Simulation summary

- ZnCd2Hg3S3Te3 (Cm), -0.5% biaxial strain in the (001) plane: DFT-r2SCAN longest Te–X distance (X = first-shell neighbor) 2.827 Å, lattice strain perpendicular to the (001) planes 0.402 %
- InGaTe2 (I222), ε_biax = +2% in the (010) plane: DFT-PBEsol longest Te–X distance (X = first-shell neighbor) 2.832 Å, lattice strain perpendicular to the (010) planes -1.793 %
- MnZn2Te3 (Cm), uniaxially strained by -1.6% along [100]: DFT-PBE longest Te–X distance (X = first-shell neighbor) 2.721 Å, strain averaged over the two transverse directions 0.458 %
- Cd4S2SeTe (Pm), P = 2 GPa: DFT-PBEsol longest Te–X distance (X = first-shell neighbor) 2.769 Å, change in cell volume -3.462 %
- Cd4SeTe3 (Cm), ε_biax = -1.2% in the (100) plane: DFT-r2SCAN longest Te–X distance (X = first-shell neighbor) 2.842 Å, lattice strain perpendicular to the (100) planes 0.968 %
- WV3SeTe7 (Pm), ε_biax = +0.5% in the (001) plane: r²SCAN+rVV10 longest Te–X distance (X = first-shell neighbor) 2.837 Å, lattice strain perpendicular to the (001) planes -0.315 %
- W3MoTe8 (Pm), at 1 GPa: PBE+D3(BJ) longest Te–X distance (X = first-shell neighbor) 2.808 Å, change in cell volume -1.980 %
- MgGeTe3 (Pm), +1.2% biaxial strain in the (001) plane: rev-vdW-DF2 longest Te–X distance (X = first-shell neighbor) 3.214 Å, lattice strain perpendicular to the (001) planes -1.050 %
- Nb2W2Se7Te (Cm), +1.5% biaxial strain in the (100) plane: PBE+D3(BJ) longest Te–X distance (X = first-shell neighbor) 2.790 Å, lattice strain perpendicular to the (100) planes -0.433 %
- InGaSeTe (Ima2), ε_biax = -1.2% in the (001) plane: DFT-r2SCAN longest Te–X distance (X = first-shell neighbor) 2.826 Å, lattice strain perpendicular to the (001) planes 1.542 %
- Zn5SSe2Te2 (Imm2), uniaxially strained by -2.4% along [100]: DFT-r2SCAN longest Te–X distance (X = first-shell neighbor) 2.602 Å, strain averaged over the two transverse directions 0.685 %
- Zr3TiO6Te2 (Pm), -0.8% biaxial strain in the (010) plane: DFT-r2SCAN longest Te–X distance (X = first-shell neighbor) 2.894 Å
- Td-TaIrTe4, ε_biax = +1% in the (001) plane: r²SCAN+D3(BJ) longest Te–X distance (X = first-shell neighbor) 2.941 Å, lattice strain perpendicular to the (001) planes -1.938 %
- AuAgTe4 (P2/c), uniaxially strained by +1.5% along [010]: DFT-r2SCAN longest Te–X distance (X = first-shell neighbor) 3.397 Å, strain averaged over the two transverse directions -0.325 %
- CdHg2Te3 (C2), +3% uniaxial strain along [100]: DFT-PBE longest Te–X distance (X = first-shell neighbor) 2.976 Å, strain averaged over the two transverse directions -1.285 %
- InSbTe3 (Immm), P = 2 GPa: DFT-PBE longest Te–X distance (X = first-shell neighbor) 3.273 Å, change in cell volume -4.127 %
- Cd4PTe2Br (Pmm2), uniaxially strained by +2.4% along [100]: DFT-PBE longest Te–X distance (X = first-shell neighbor) 2.975 Å, strain averaged over the two transverse directions -0.882 %
- InVTe4 (P2/m), ε_biax = +2.25% in the (001) plane: PBE+D3(BJ) longest Te–X distance (X = first-shell neighbor) 2.962 Å, lattice strain perpendicular to the (001) planes -1.626 %
- Ag4SeTe (Pc), P = 1 GPa: DFT-r2SCAN longest Te–X distance (X = first-shell neighbor) 3.147 Å, change in cell volume -1.730 %
- Mg2Cd2SeTe3 (Fmm2), +0.8% biaxial strain in the (001) plane: DFT-PBEsol longest Te–X distance (X = first-shell neighbor) 2.822 Å, lattice strain perpendicular to the (001) planes -1.151 %
- Pb8Se7Te (C2/m), +1% biaxial strain in the (100) plane: DFT-r2SCAN longest Te–X distance (X = first-shell neighbor) 3.209 Å, lattice strain perpendicular to the (100) planes -1.039 %
- HgZnSTe (Pmm2), +0.8% biaxial strain in the (001) plane: DFT-PBE longest Te–X distance (X = first-shell neighbor) 2.827 Å, lattice strain perpendicular to the (001) planes -0.994 %
- GeSc2Se2Te2 (Imm2), uniaxially strained by -1% along [001]: DFT-PBE longest Te–X distance (X = first-shell neighbor) 3.120 Å, strain averaged over the two transverse directions 0.126 %
- Pb3Se2Te (C2/c), ε_biax = -1.6% in the (100) plane: DFT-PBE longest Te–X distance (X = first-shell neighbor) 3.249 Å, lattice strain perpendicular to the (100) planes 1.677 %
- BeSnCTe (I212121), P = 1.5 GPa: DFT-r2SCAN longest Te–X distance (X = first-shell neighbor) 2.745 Å, change in cell volume -1.841 %
- BiSbSeTe2 (C2/m), ε_biax = -1.5% in the (100) plane: PBE+D3(BJ) longest Te–X distance (X = first-shell neighbor) 3.051 Å, lattice strain perpendicular to the (100) planes 1.683 %
- Ru2CTe (Pmn21), ε_biax = +1.6% in the (001) plane: DFT-PBE longest Te–X distance (X = first-shell neighbor) 3.093 Å, lattice strain perpendicular to the (001) planes -2.187 %
- WMoTe4 (P21/m), ε_biax = +1.2% in the (001) plane: rVV10 longest Te–X distance (X = first-shell neighbor) 2.906 Å, lattice strain perpendicular to the (001) planes -1.583 %
- Mn2Te3 (R-3c), +1.6% biaxial strain in the (0001) plane, other dimensions held: DFT-PBEsol (remark: doubtful) longest Te–X distance (X = first-shell neighbor) 2.672 Å
- Cd3Se2Te (Cmc21), uniaxially strained by -2.4% along [100]: DFT-PBEsol longest Te–X distance (X = first-shell neighbor) 2.803 Å, strain averaged over the two transverse directions 0.827 %
- Sb4S3Te3 (C2/m), +2% biaxial strain in the (001) plane: r²SCAN+D3(BJ) longest Te–X distance (X = first-shell neighbor) 3.113 Å, lattice strain perpendicular to the (001) planes -1.167 %
- HfSeTe (C2/m), uniaxially strained by -1.5% along [010]: PBE+D3(BJ) longest Te–X distance (X = first-shell neighbor) 2.887 Å, strain averaged over the two transverse directions 0.263 %